Simulation summary

At the r2SCAN meta-GGA level, Rb3GdF6 in C2, monoclinic shows an effective density of states in the valence band at 300 K of 2.7e+21 cm⁻³, a separation of the two highest valence bands in the VBM spin channel of 0.00 eV and an energy separation between the spin-up and spin-down valence-band maxima of 0.76 eV.
At the r2SCAN+rVV10 level, Cs2CoCrS4 in Fddd, orthorhombic shows an effective density of states in the valence band at 300 K of 2e+20 cm⁻³, a separation of the two highest valence bands in the VBM spin channel of 0.00 eV and an energy separation between the spin-up and spin-down valence-band maxima of 0.79 eV.
According to r2SCAN+U, Na2Mn3O7 in P-1 has an effective density of states in the valence band at 300 K of 9.2e+20 cm⁻³, a separation of the two highest valence bands in the VBM spin channel of 0.01 eV and an energy separation between the spin-up and spin-down valence-band maxima of 0.57 eV.
According to r2SCAN+U+rVV10, TlHgV2Br8 in P1, triclinic has an effective density of states in the valence band at 300 K of 7e+19 cm⁻³, a separation of the two highest valence bands in the VBM spin channel of 1.49 eV and an energy separation between the spin-up and spin-down valence-band maxima of 0.55 eV.
According to r2SCAN meta-GGA, Cu3Mg3(AsO4)4 in P21/c has an effective density of states in the valence band at 300 K of 6.5e+20 cm⁻³, a separation of the two highest valence bands in the VBM spin channel of 0.00 eV and an energy separation between the spin-up and spin-down valence-band maxima of 0.32 eV.
According to r2SCAN+U, CaTi2O(PO4)2 in Pnma, orthorhombic has an effective density of states in the valence band at 300 K of 3.5e+20 cm⁻³ and a separation of the two highest valence bands in the VBM spin channel of 0.00 eV.
According to r2SCAN meta-GGA, KYbO2 in P6_3/mmc, hexagonal has an effective density of states in the valence band at 300 K of 2.6e+20 cm⁻³, a separation of the two highest valence bands in the VBM spin channel of 0.00 eV and an energy separation between the spin-up and spin-down valence-band maxima of 0.49 eV.
At the r2SCAN+rVV10 level, KNp2Br6 in C2/m, monoclinic shows an effective density of states in the valence band at 300 K of 1.2e+20 cm⁻³ and a separation of the two highest valence bands in the VBM spin channel of 0.91 eV.